DFT results

formula & system & method & remark & result \\
\hline
bond scission in a free ZnCl(OCH$_{2}$CF$_{3}$) molecule to form ZnCl and OCH$_{2}$CF$_{3}$ & - & PBE0-D3(BJ)//ωB97X-D3(BJ) & not checked against measurements & energy required to break the bond at T = 0 K 3.51 eV \\
gaseous WOF4(NHMe2)⁻ & doublet, anion of: (dimethylamine)tetrafluorooxotungsten & ωB97X-D3(BJ) & - & q$_{Hirshfeld}$(W) 0.60 e; q$_{Hirshfeld}$(O) -0.40 e; minimum Hirshfeld charge on a single F atom -0.32 e; highest q$_{Hirshfeld}$ among the F atoms -0.30 e; Hirshfeld charge on the dimethylamine ligand 0.04 e; Hirshfeld spin on W 0.83 \\
free-standing (101) slab of monoclinic (P21/c) HfO$_{2}$ with 8 cation layers & each surface carrying 2 added H$_{2}$O per 41 Å² & one-shot HSE06 on r2SCAN+rVV10 orbitals and geometries & not checked against measurements; sensitive to the arrangement of H & ionization potential change ΔI compared with the bare slab (bulk valence band top to vacuum level, both faces averaged) 0.79 eV \\
pseudomorphic Zn on Ir(110) & 1 monolayer & r2SCAN+rVV10 & - & work function, φ 4.26 eV; d$_{min}$ between first-ML atoms and substrate Ir 2.60 Å; Bader charge q per atom, first atomic layer 0.39 e; magnitude of the topmost atomic layer's Hirshfeld magnetic moment per atom (spin only) 0.00 μ_B \\
Ta at the coincidence interface of Ru(0001) with Ta-terminated WC-type TaN(0001) & solute replacing the most compressed Ru atom, one per 1.01 nm², 16:13 surface-cell coincidence, 13.9° rotation, strain on TaN 2.2% and 2.2% & r2SCAN meta-GGA & not checked against measurements; an idealized interface, with no sites tried inside the TaN & dopant or impurity segregation energy, bulk Ru substitutional site as zero (negative if trapped) 0.21 eV \\
gas-phase dissociative ionization e⁻ + Ru(CO)3(thf) → Ru(CO)2(thf)⁺ + CO + 2 e⁻ & thf: tetrahydrofuran & r2SCAN-D4//ωB97X-D3(BJ) & not checked against measurements & thermodynamic energy threshold E$_{thr}$ at 0 K 8.37 eV \\
bare Co(0001) & band of the rock of CH3 bonded to C (mixed with the C-C stretch of CH3 bonded to C; one mode per cell) at the reacting site after the step EtSH → SEt* + H* (EtSH dissociates at a bond to H), 0.8 nm² cell & r2SCAN+rVV10 & not checked against measurements; the product may have lower forms & IR intensity per cell with the field normal to the surface 6.2 km/mol \\
methylated amorphous SiO2 (a model of SiOCH), with 2.8 Si-CH3 and 1.4 OH per nm² & reaction O-H* + CoCp2 → O-Co(C5H5)* + CpH (CoCp2 = bis(cyclopentadienyl)cobalt) at a full inhibitor layer of (dimethylamino)trimethylsilane (bound by SiMe3(NMe2) + H* → SiC3H9* + C2H7N; 0.7 per nm²), 1.45 nm² cell & r2SCAN+rVV10 & not checked against measurements; one patch of a glass that a learned potential made; the slab may have a lower form & transition-state energy relative to the separated reactants 1.05 eV; activation barrier from the adsorbed state 1.65 eV; TS energy on the inhibited surface relative to that on the uninhibited surface, each at its best site 0.55 eV; reaction energy to the adsorbed products, relative to the separated reactants 0.20 eV; E(separated products) − E(separated reactants) 1.46 eV \\
elementary step TiHCl$_{3}$* → TiCl$_{3}$* + H* on the Al-terminated (110) surface of γ-TiAl & - & harmonic transition-state theory on optB88-vdW//rev-vdW-DF2 & the same calculation in rev-vdW-DF2 missed its lab check on barriers & log10 k$_{fwd}$ (s⁻¹) at 200 °C 8.0; log10 k$_{fwd}$ (s⁻¹) at 300 °C 9.0; log10 k$_{fwd}$ (s⁻¹) at 400 °C 9.7; log10(k$_{rev}$/s⁻¹) at 300 °C, per site at unit coverages 8.4 \\
Cl atom loss from gas-phase FeCl$_{2}$⁻ to give FeCl⁻ & - & ωB97M-V//ωB97X-D3(BJ) & not checked against measurements & energy change on dissociation at 0 K 5.18 eV \\
bare Mo(110) & reaction AlEt3 → AlEt2* + Et* (AlEt3 = triethylaluminium) at a full inhibitor layer of butanethiol (bound by BuSH → C4H9S* + ½ H2; 5.9 per nm²), less one molecule per cell,, 1.54 nm² cell & r2SCAN+rVV10 & not checked against measurements; the inhibitors move aside, over an unknown barrier & reaction energy to the adsorbed products, relative to the separated reactants 0.48 eV \\
wurtzite GaN with La on 33.3% of the cation sites & (0001) film at +1% biaxial strain, one quasi-random Ga32La16N48 cell & r2SCAN meta-GGA & not checked against measurements & c-axis longitudinal speed of sound under open-circuit conditions 5.81 km s⁻¹ \\
aqueous conversion of [Ce(HO2)2(OH)(H2O)4] (roughly square antiprismatic, doublet, ligand bound by 2 O and 1 OH, protonated at O and coordinated O) to [Ce(HO2)2(OH)(H2O)2] (pentagonal bipyramidal, doublet, ligand bound by 2 O and 2 OH, protonated at coordinated O ×2) & balanced by liquid water; ligand, in any protonation state: peroxide & PBE0-D3(BJ)/SMD//B3LYP-D4 with no outer waters & not checked against measurements & standard Gibbs energy difference (products − reactants) at 25 °C -29.0 kJ/mol \\
wurtzite-type GaN with calcium substituted on 8.33% and zirconium on 8.33% of the cation sites & (0001) film, 0% biaxial strain, one Ga$_{40}$Ca$_{4}$Zr$_{4}$N$_{48}$ SQS & r2SCAN meta-GGA & not checked against measurements & c-axis longitudinal speed of sound under open-circuit conditions 7.32 km s⁻¹ \\
gaseous GeF3(PMe3) & name: trifluoro(trimethylphosphine)germanium & ωB97M-V//ωB97X-D3(BJ) & not checked against measurements & adiabatic electron affinity (anion is a weakly bound complex of fragments) 3.36 eV \\
aqueous-phase [ReO$_{2}$(O$_{2}$)(OH)(H$_{2}$O)] & roughly octahedral, singlet, ligand bound by 2 O; ligand, in any protonation state: peroxide & ωB97M-V/SMD//B3LYP-D4 with 12 explicit outer waters & a species may have a lower form; a species often fell apart among outer waters & net IAO charge on the outer-sphere waters 0.21 e \\